DFT results

RhSi (P213) (0.2 at.% excess Si) was studied in r2SCAN + dilute-defect thermodynamics (remark: this method missed its lab check on diffusion in compounds), where its Ea,eff(V_Rh, 300 °C), formation plus migration equals 2.81 eV, its Ea,eff(V_Si, 300 °C), formation plus migration equals 2.96 eV, its apparent diffusion activation energy at 300 °C, Rh antisite–vacancy complex mechanism, formation plus migration equals 7.34 eV, its effective activation energy for diffusion via the Rh interstitial at 300 °C (formation + migration) equals 6.42 eV and its effective activation energy for diffusion via the Si interstitial at 300 °C (formation + migration) equals 4.49 eV.
Within PBEsol + dilute-defect thermodynamics, Rh2Si (Pnma, #62) (0.2 atomic percent excess rhodium) (remark: the same calculation in r2SCAN missed its lab check on diffusion in compounds) is found to have an effective activation energy for diffusion via Rh vacancies along the b axis at 300 °C (formation + migration) of 3.07 eV, an apparent b-axis diffusion activation energy at 300 °C, Si antisite–vacancy complex mechanism, formation plus migration of 7.02 eV, a Q_eff for Rh interstitial-mediated diffusion, ∥ b, 300 °C (E_f + Em) of 4.11 eV and a Q_eff for Si interstitial-mediated diffusion, ∥ b, 300 °C (E_f + Em) of 5.39 eV.